* siloxane-terminated α-quartz SiO2(0001), band of the symmetric C-H stretch of CH3 bonded to Si (3 modes per cell) at the reacting site after the step SiMe3(NMe2) → SiMe3* + NMe2*, 1.4 nm² cell: r2SCAN+rVV10 (remark: not checked against measurements; the product may have lower forms) out-of-plane IR intensity per cell 11 km/mol